PBE+D3(BJ) gives InTe (space group P6₃/mmc, no. 194) an E_form of -0.3 eV per atom. Experimentally, InTe (I4/mcm) has a formation enthalpy of -17.2 kcal/mol (298 K).
PET-OMat-S (machine-learned potential) gives TaReAl10 (space group P312) an E_form of -0.2 eV per atom.
MACE-MPA-0 (machine-learned potential) gives ordered Hf₀.₈₇₅Zr₀.₁₂₅N (space group P6̄m2, no. 187) an E_form of -1.8 eV per atom.
PBEsol gives NaRu₃Si₂ (space group P6/mmm, no. 191) an E_form of 0.0 eV per atom.
PBE predicts that Ge3Si7 (space group R3m) has an E_form of 0.0 eV per atom.
PET-OMat-S (machine-learned potential) gives Hg4P (space group R-3m) (remark: doubtful: it relaxed to a cell whose proportions differ from the given one's by over 8%) an E_form of 0.3 eV per atom.
PBEsol predicts that K₂LiMnF₆ (space group Fm3̄m, no. 225) has an E_form of -2.7 eV per atom.
PET-OMat-S (machine-learned potential) predicts that K₅Ag₃ (space group P3m1, no. 156) has an E_form of 0.1 eV per atom.
PBEsol predicts that ordered LiCl₀.₈Br₀.₂ (space group I4/mmm, no. 139) has an E_form of -1.8 eV per atom.
MACE-MPA-0 (machine-learned potential) predicts that AlCu (space group P3m1, no. 156) has an E_form of -0.1 eV per atom. In experiments on AlCu (η2, C2/m), the formation enthalpy is -0.207 eV/atom.
r2SCAN predicts that In₂AlN₂Sb (space group P3m1, no. 156) has an E_form of -0.3 eV per atom.
PBE+U gives FeRuVO6 (space group P42nm) an E_form of -1.8 eV per atom.
PBE+U predicts that Ca₂NiOsO₆ (space group P2₁/c, no. 14) has an E_form of -2.3 eV per atom.
r2SCAN+rVV10 gives ordered Ba₀.₅Sr₀.₅ZrO₃ (space group Amm2, no. 38) (remark: doubtful: it includes the strain energy of another functional's geometry) an E_form of -3.7 eV per atom.
optB86b-vdW gives Ti₅Nb₂NiSi₈ (space group Pm, no. 6) (remark: doubtful: it includes the strain energy of another functional's geometry) an E_form of -0.6 eV per atom.
PBE predicts that CdSb (space group P6₃mc, no. 186) has an E_form of 0.2 eV per atom. Experiment gives CdSb (Pbca) a formation enthalpy of -15.1 kJ/mol (298 K).